First-principles data

Calculations on an O vacancy near the interface of amorphous Al2O3 on amorphous SiO2 (4.7 Å into the amorphous SiO2 from interface 1, at a site bonded to 2 Si) with HSE06 (remark: one site in one model; a metastable level; a lower state of another sort isn't counted; this method missed its lab check) yield a thermodynamic charge-state transition energy (+1/0) measured from the valence band top of amorphous SiO$_2$ of 1.27 eV and an E$_C$ − E$_t$ (+1/0, a-SiO$_2$) of 6.21 eV.
Calculations on near-interfacial oxygen vacancy in the SiO$_2$/Si(001) system (at a depth of 0.6 Å in amorphous SiO$_2$ from interface 2, 2-fold coordinated by Si) with HSE06 (remark: one site in one model; one charge is only metastable; this method missed its lab check) yield a thermodynamic charge-state transition energy (+2/0) measured from the valence band top of amorphous SiO$_2$ of 2.93 eV, an E$_C$ − E$_t$ (+2/0, a-SiO$_2$) of 4.54 eV, a Fermi energy relative to the Si VBM at which charge states +1 and 0 are equally stable of -1.60 eV, an E$_c$ − E(+1/0), Si of 2.73 eV, a thermodynamic charge-state transition energy (+1/0) measured from the valence band top of amorphous SiO$_2$ of 2.25 eV and an E$_C$ − E$_t$ (+1/0, a-SiO$_2$) of 5.22 eV.
With HSE06, we obtain for an N vacancy near the interface of SiO2 on GaN(1-100) (0.6 Å into the GaN from interface 2, at a site bonded to 3 Ga + 1 Si) (remark: one site in one model; a metastable level; the defect moves or rebonds away from this site; includes a wider rearrangement of the stack; not converged with the cell's size; this method missed its lab check) a thermodynamic charge-state transition energy (+2/+1) measured from the valence band top of amorphous SiO$_2$ of 2.29 eV and an E$_C$ − E$_t$ (+2/+1, a-SiO$_2$) of 5.18 eV.
Calculations on one Si atom replacing C in the vicinity of the SiO$_2$/4H-SiC(1$\bar{1}$00) interface (site with 1 O and 3 Si neighbors in amorphous SiO$_2$, 0.2 Å away from interface 1) with HSE06 (remark: one site in one model; one charge is only metastable; this method missed its lab check) yield a thermodynamic charge-state transition energy (-1/-2) measured from the valence band top of amorphous SiO$_2$ of 6.15 eV and an E$_C$ − E$_t$ (-1/-2, a-SiO$_2$) of 1.32 eV.